Computed values

compound	space group	method	mean atomic volume [Å^3/atom]
Pt4S3Se3Te2	No. 8	rVV10	21.9